PBEsol run on (100)-oriented NiIrTi2Ge2 surface (#31), 7.7 Å thick film finished: vacuum work function = 4.55 eV
SevenNet-l3i5 (machine-learned potential) run on ordered Cd0.5Zn0.5Se0.25Te0.75 (#160) finished: K_0 = 41 GPa
LDA run on AlB2-type niobium diboride, substitutional hafnium on the niobium site, 1-in-8 doping, with +1.2% equibiaxial strain parallel to (0001) (remark: doubtful: it includes the strain energy of another functional's geometry) finished: substitution energy E_sub = -1.00 eV
rVV10 run on ordered Sn0.5Ge0.5S (#26) finished: lattice parameter a = 3.890 Å, b-axis lattice constant = 4.444 Å, c lattice constant = 11.12 Å, density = 4.411 g/cm3, mean NN distance = 2.524 Å, mean interlayer distance = 5.563 Å
PBEsol run on (11-20)-oriented ordered Mg0.5Zn0.5Se surface (#156), 8.2 Å thick film finished: CBM depth below vacuum = 3.66 eV
SevenNet-0 (machine-learned potential) run on L12 Pt3Mn (#221), substitutional indium on the manganese site, 1 in every 8 substituted finished: substitution energy E_sub = -0.06 eV
revPBE run on (001)-oriented rutile-type molybdenum dioxide surface, 6.7 Å thick film finished: density of states N(E) averaged over approximately E_F ± 0.2 eV = 0.214 states/eV per atom
PBEsol+D3 run on ordered InP0.5As0.5 (#160) (remark: doubtful: the gap is so narrow that the bands may be crossed or inverted) finished: calculated band-gap energy = 0.03 eV
PBE+D3(BJ) run on (110)-oriented KCsS surface (#216), 13.7 Å thick film (remark: doubtful: it includes the strain energy of another functional's geometry) finished: specific surface energy = 0.28 J/m2
r²SCAN+D3(BJ) run on InBP2 (R3m) finished: density of states N(E) averaged over approximately E_F ± 0.4 eV = 0.065 states/eV per atom
PET-OMat-S (machine-learned potential) run on ordered Zr0.5Ti0.5Si (#31) finished: heat of formation = -0.84 eV/atom
HSEsol run on Ti2SnO6 (#5), substitutional antimony on the titanium site, 1 in every 8 substituted finished: calculated largest gap near E_F = 3.002 eV, calculated highest occupied to lowest unoccupied eigenvalue gap = 1.187 eV, net magnetic moment of the simulation cell (spin only) = 1 μ_B, largest local spin magnetic moment μ_spin = 0.161 μ_B
PBE run on orthorhombic iron ditelluride, neutral iron-site vacancy, periodic cell with 24 atoms (remark: doubtful: the smearing may have much effect on the result) finished: DOS spin polarization near E_F = -5.83 %, net magnetic moment of the simulation cell (spin only) = 0.737 μ_B, largest local spin magnetic moment μ_spin = 0.156 μ_B
MACE-MPA-0 (machine-learned potential) run on Sr3Zr2SnO9 (Cmmm) finished: heat of formation = -3.02 eV/atom
PBEsol run on Ga4Ti2Zr (#139), neutral gallium-site vacancy, supercell size: 28 atoms, reference: pure elements finished: formation energy E_f = 2.67 eV
r²SCAN+SOC run on (11-20)-oriented Sn2PdAu surface (#164), 8.5 Å thick film (remark: doubtful: it includes the strain energy of another functional's geometry) finished: specific surface energy = 0.93 J/m2
PBE run on MgZnO2 (P3m1), (11-20) surface, 4.9 Å film finished: CBM depth below vacuum = 3.51 eV
PET-OMat-S (machine-learned potential) run on (11-20)-oriented NiMnSeTe surface (#156), 7.8 Å thick film finished: specific surface energy = 0.24 J/m2
HSE06@PBE run on (100)-oriented yttrium tantalate surface (#4), 15.3 Å thick film finished: calculated band-gap energy = 4.79 eV; vs experiment: bulk YTaO4 (phase not stated): optical gap = 5.2 eV (luminescence excitation spectrum)
HSE06@PBE run on ZnSiCl6 (R-3) finished: calculated largest gap near E_F = 3.599 eV, calculated highest occupied to lowest unoccupied eigenvalue gap = 3.599 eV
PBE0@PBE run on (010)-oriented ordered Al0.75Ga0.25P surface (#8), 7.7 Å thick film finished: CBM depth below vacuum = 3.35 eV
PBEsol run on Nb2MgO5 (#63) (remark: doubtful: the gap is so narrow that the bands may be crossed or inverted) finished: calculated smallest valence-to-conduction band gap at the same k-point = 0.156 eV
PBEsol run on (11-20)-oriented 2H-gallium antimonide surface, 10.8 Å thick film finished: mean NN distance = 2.626 Å, distance between the top and bottom atomic planes of the slab = 9.057 Å, closest atom–atom distance = 2.602 Å
PET-OMat-S (machine-learned potential) run on ScIn3N4 (Pm-3m), neutral Sc vacancy, 32-atom cell, from the pure elements finished: formation energy E_f = 8.00 eV
PBEsol run on NiCo2Ti3Si3 (#38), substitutional indium on the silicon site (next to 4 Co, 2 Ni and 3 Ti), 16.7% In substitution finished: density of states N(E) averaged over approximately E_F ± 0.4 eV = 0.705 states/eV per atom
optB88-vdW run on (010)-oriented ordered W0.6Mo0.4 surface (#69), 6.7 Å thick film finished: vacuum work function = 4.95 eV
PBE run on β-tin nitride, neutral tin-site vacancy, periodic cell with 28 atoms finished: average outward relaxation of the first-neighbor shell around the defect = 0.111 Å, largest displacement magnitude among host-lattice atoms = 0.643 Å
PBE run on AlIn3P2As2 (Pm) finished: calculated band-gap energy = 0.35 eV
PBEsol run on 3R-CuScO2, neutral native copper interstitial, periodic cell with 28 atoms finished: largest displacement magnitude among host-lattice atoms = 0.403 Å
rVV10 run on Bi2MnSe2Te2 (#1), neutral selenium-site vacancy (next to 3 Bi), periodic cell with 28 atoms finished: average outward relaxation of the first-neighbor shell around the defect = -0.139 Å, largest displacement magnitude among host-lattice atoms = 0.247 Å
HSE06 run on cadmium oxide, (110) surface slab, ≈8 Å thick, Cd → Hg substitution at the outermost Cd sites finished: calculated band-gap energy = 0.00 eV
LDA run on (10-10)-oriented Sn2CuPt surface (#164), 3.5 Å thick film finished: vacuum work function = 4.57 eV